{"compound": "gas-phase dissociation TaCl4(OtBu) → TaCl3(OtBu) + Cl", "method": "r2SCAN-D4//ωB97X-D3(BJ)", "remark": "not checked against measurements", "energy required to break the bond at T = 0 K [eV]": 4.03}
{"compound": "a single Ir adatom at a close-packed step of Rh(100)", "method": "RPBE", "remark": "the same calculation in r2SCAN+rVV10 missed its lab check on metal adatoms", "adsorption energy of the adatom attached to the step from the lower terrace, free-atom reference (negative = bound) [eV]": -5.775}
{"compound": "underdense amorphous InGaZnO4 of density 4.75 g/cm³", "system": "O atom (bonded to 4 Zn; 3.82 Å from the defect) at interstitial H (charge -1; as a hydroxyl; nearest metals Zn at 2.4 Å, In at 2.5 Å, Zn at 2.5 Å, Zn at 2.9 Å and Ga at 3.1 Å)", "method": "r²SCAN", "remark": "not checked against measurements; a learned potential made the glass; metals trap two of the electrons, and in HSE06 such forms are almost never as stable as charge +1; without the cell's charged background, about 0.2 eV higher per unit of positive charge; with the core hole its sign may differ", "O 1s binding energy shift in the initial-state approximation, relative to the O mean in the pristine film [eV]": -0.23, "initial-state O 1s core-level binding energy shift relative to the same atom in the defect-free structure [eV]": 0.16}
{"compound": "the gas-phase reaction BiH2(NHMe) → BiH + MeNH2", "method": "CCSD(T)//PBE0-D3(BJ)", "remark": "not checked against measurements; the products need a change of spin", "one-step enthalpic barrier at 298 K [kJ mol⁻¹]": 142.4}
{"compound": "hydroxylated monoclinic HfO2(-111) with 2.3 terminal and 2.3 bridging OH/nm²", "system": "reaction O-HfCl3* + OH → O-HfCl2(OH)* + Cl (ligand's substitution by a radical; following O-H* + HfCl4 → O-HfCl3* + HCl; the grafted Hf is bonded to two O and one OH of the surface), slab model with a 1.31 nm² lateral cell", "method": "r2SCAN+rVV10", "length of the newly formed Hf-O bond in the product [Å]": 2.08}
{"compound": "beta-Ga2O3", "system": "Tc replacing Ga, gallium site having 6 oxygen neighbours, mean distance 2.00 Å, excess of spin-up over spin-down worth 1 μB at charge +3 and 2 μB at charge +2, charge +3 relaxed to a metastable form", "method": "HSE", "remark": "such energies were too low in their lab check", "vertical photoluminescence energy for electron capture at charge +3 [eV]": 3.00}
{"compound": "non-crystalline In–Ga–Zn oxide with [In]:[Ga]:[Zn] = 10:1:1", "system": "In atom (bonded to 6 O at 2.12 to 2.38 Å), pristine, quenched model 2", "method": "LAK on r2SCAN geometries", "remark": "such values missed their lab check, which had only other elements; a learned potential made the glass", "¹¹⁵In NMR quadrupolar coupling parameter C_Q [MHz]": -130}
{"compound": "organosilicate glass (SiCOH) with one methyl group to three Si (modelled as Si30C10O55H30)", "system": "reaction Si-CH3 + HCl → Si-Cl + CH4 of one molecule with one Si-CH3 bond, at one 1.84 Å bond picked for a low product, with the attacked Si bonded to 3 O and 1 C, and the leaving C to 3 H and 1 Si at angles of 111°, 111° and 111° to the bond, with the molecule beside it, before it reacts", "method": "r2SCAN+rVV10", "remark": "the glass is a bond-switching model", "distance of the departing carbon atom from the attacked silicon atom [Å]": 1.84, "d(Si–Cl) between the attacked atom and the Cl from the molecule [Å]": 7.08, "Cl(molecule)–H(transferred) distance [Å]": 1.29, "d(C_leaving–H_transferred) [Å]": 5.34}